Crystal; Space group; Method; Result
NaLiFe2Se4; I-4; r2SCAN+rVV10; calculated least direct gap 1.27 eV
tetragonal FeMn2Ta2; I4/mmm; r²SCAN; "largest atomic moment 3.49 μB; magnetisation 0.00 T; size of the spin polarisation at Fermi level 0.0 %; lead of parallel spins over the best other order -107.8 meV per magnetic atom"